First-principles data

When Ni5In3 in Cmmm (+1.6% biaxial strain in the (010) plane, other dimensions held) is calculated with HSEsol (remark: doubtful: the k-mesh, or the interpolation on it, may be too coarse), the density of states within about 0.2 eV of the Fermi energy is 0.416 states/eV per atom.

We ran r2SCAN on CaInF6 in Fm-3m, cubic ((001) biaxial strain, ε = +3%) and found that its volume per atom is 21.2 Å³/atom.

We ran optB86b-vdW on TiRu in Imma, orthorhombic and found that its density of states within about 0.2 eV of the Fermi energy is 0.791 states/eV per atom and its Fermi velocity averaged over the Fermi surface is 3.925 10⁵ m/s.

We ran RPA@r2SCAN on AsSeBr in P3m1, trigonal and found that its enthalpy of formation is -0.31 eV/atom.

When Co3Pd4Ni in Pmm2, orthorhombic (uniaxial strain ε = -0.5% along [010]) is calculated with PET-OMat-S (machine-learned potential), the strain energy per atom is 0.214 meV per atom and the σ (uniaxial, tension positive) is -1.055 GPa.

We ran DD-r2SCANH on MgZn5S4Se2 in P3m1, trigonal (at 4 GPa) and found that its calculated lowest direct bandgap is 3.420 eV.

We ran HSE06+D3(BJ) on C2H6Cu in P21/c, monoclinic (remark: doubtful: it includes the strain energy of another functional's geometry) and found that its enthalpy of formation is 0.18 eV/atom.

We ran PBEsol on LaZrNO2 in Pmma (on the lattice of LaTiNO2) and found that its electron band mass is 0.46 m_e.

When CaNb2S6 in C2/m, monoclinic (uniaxial strain ε = -2% along [100]) is calculated with LDA, the calculated energy gap is 0.88 eV.

When Ca4HgPb2 in R-3m, rhombohedral is calculated with PET-MAD-S 1.6 (machine-learned potential), the enthalpy of formation is -0.68 eV/atom.

We ran PET-MAD-S 1.6 (machine-learned potential) on V5CuC2 in Immm (remark: without LO-TO splitting) and found that its maximum zone-center phonon frequency (no LO-TO splitting) is 659 cm^-1.

We ran r2SCAN on fergusonite gadolinium niobate (uniaxial strain ε = -2% along [010]) and found that its magnetic moment is 1.17 μB per atom.

We ran PET-OMat-S (machine-learned potential) on CaWMnP2 in I-4m2 (remark: doubtful: it relaxed to a cell whose proportions differ from the given one's by over 8%) and found that its shear modulus (VRH average) is 23.84 GPa, its isotropic Young's modulus in the Voigt–Reuss–Hill (VRH) scheme is 63.73 GPa, its second-order elastic constant C11 is 105.8 GPa, its second-order elastic constant C12 is 88.87 GPa, its second-order elastic constant C13 is 56.12 GPa and its second-order elastic constant C33 is 55.67 GPa.

When Ge5STe4 in R-3m, rhombohedral is calculated with HSE06, the calculated energy gap is 0.43 eV.

When W3Mo4 in Fmm2, orthorhombic is calculated with PBEsol, the density of states within about 0.2 eV of the Fermi energy is 0.579 states/eV per atom.

When Zr8Mo in I4/mmm is calculated with SevenNet-l3i5 (machine-learned potential) (remark: doubtful: it relaxed to a cell whose proportions differ from the given one's by over 8%), the enthalpy of formation is 0.06 eV/atom.